* AgCuAlGaSe2Te2 (P2), 2 + 2 superlattice: PBEsol hole effective mass m_h* harmonically averaged over directions 0.207 mₑ
* NaLaNiCuAs2 (No. 187), periodic 2/2 multilayer: r2SCAN compression modulus 56 GPa
* NaCuMnTeSe (No. 156), periodic 3/3 multilayer: BEEF-vdW net magnetic moment μ 1.00 μB/atom
* Sr2MnZnO2SeS (No. 156), periodic 1/1 multilayer: PET-OMat-S (machine-learned potential) average volume per atom 21.1 Å³ per atom
* Ta4Al3Si3 (No. 13), periodic 2/2 multilayer: PBEsol DOS within ~0.4 eV of E_F 0.417 states/eV per atom
* PdAu (P-3m1), 3 + 3 superlattice: PET-OMat-S (machine-learned potential) average volume per atom 16.7 Å³ per atom
* ordered Mo1.5W1.5Ge (No. 148), periodic 2/2 multilayer: PET-MAD-S 1.6 (machine-learned potential) average volume per atom 15.2 Å³ per atom
* Pd2AuSn (No. 225): LDA (remark: doubtful: it includes the strain energy of another functional's geometry) enthalpy of formation -0.38 eV per atom
* ordered Hf0.5Zr0.5TiIr (No. 44), periodic 1/1 multilayer: r2SCAN DOS within ~0.4 eV of E_F 0.685 states/eV per atom
* RbAuC2 (P4/mmm): N12-SX computed band gap E_g 2.79 eV
* ordered Ta0.5Nb0.5VCr (No. 115), periodic 2/2 multilayer: revTPSS (remark: doubtful: it includes the strain energy of another functional's geometry) enthalpy of formation -0.11 eV per atom
* ZrTaSTe3 (P3m1): HSE06+D3(BJ) (remark: doubtful: it includes the strain energy of another functional's geometry) enthalpy of formation -0.88 eV per atom
* Cd3Hg3S4Se2 (No. 1), periodic 1/1 multilayer: r2SCAN+rVV10 enthalpy of formation -0.49 eV per atom
* LaPdGa2 (No. 63): r2SCAN DOS within ~0.4 eV of E_F 0.605 states/eV per atom
* InBiTe2 (No. 166): PET-OMAD-S+D3(BJ) (machine-learned potential) average volume per atom 30.0 Å³ per atom
* orthorhombic PdSi: PBEsol+DMFT largest paramagnetic-state d-shell local moment at long times 0.000 μB, highest instantaneous on-site magnetic moment of the d electrons 0.779 μB, quasiparticle mass enhancement 1.012